Simulation summary

Ba₂ScInSe₅ (space group Cmc2₁, No. 36) | HSE06 | calculated minimum direct band gap: 2.19 eV | calculated band gap with SOC: 2.07 eV
SiC (space group Pnma) | HSE06 | calculated minimum direct band gap: 3.23 eV [observed: SiC (3C, F-43m): smallest direct gap = 5.8 eV (X5v-X1c critical point transition, assigned with band calculation, reflectivity)]
thorium molybdate (space group P4/mcc, No. 124) | HSE06 | calculated minimum direct band gap: 5.09 eV | calculated band gap with SOC: 4.97 eV
GeWO₄ (space group Pnna, No. 52) | HSE06 | calculated minimum direct band gap: 2.27 eV
NaAg₃Ge₄Si₃S₁₂ (space group R3c, No. 161) | HSE06 | calculated minimum direct band gap: 3.31 eV | calculated band gap with SOC: 3.24 eV
Zn₃Al₄O₉ (space group C2/m, No. 12) | HSE06 | calculated minimum direct band gap: 5.35 eV | crystallographic density Dx: 5.26 g/cm3 | energy relative to the most stable decomposition products: 186 meV/atom
TaVO₅ (space group P4/n, No. 85) | r²SCAN+U | calculated minimum direct band gap: 2.45 eV
KLiBa₂(O₂)F₄ (space group Cmc2₁, No. 36) | HSE06 | calculated minimum direct band gap: 4.46 eV | calculated band gap with SOC: 4.45 eV
Al3TiN4 (space group Pmn21) | HSE06 | calculated minimum direct band gap: 1.91 eV
Li₂Cu₂SiTe₃Se (space group Cm, No. 8) | HSE06 | calculated minimum direct band gap: 0.49 eV
LaTa₃W₃MoS₁₄ (space group Pm, No. 6), without spin polarization | r²SCAN+rVV10 | calculated minimum direct band gap: 1.44 eV
ScS₂ (space group C2/m, No. 12) | HSE06 | calculated minimum direct band gap: 2.38 eV
B₇O₂N₅F₂ (space group P2₁, No. 4) | HSE06 | calculated minimum direct band gap: 6.18 eV
Ca3MoO6 (space group R3) | HSE06 | calculated minimum direct band gap: 4.17 eV
NiV2O6 (space group C2/m) | r²SCAN+U+rVV10 | calculated minimum direct band gap: 2.57 eV
tricarbon disulfide (space group Cmce, No. 64) | HSE06 | calculated minimum direct band gap: 2.56 eV